Compound & Space group & System & Functional & Surface energy [J/m²] \\
\hline
hexagonal Mg₃YSc₃(0001) & P6₃/m, #176 & 13.1 Å thick layer & r²SCAN & 1.07 \\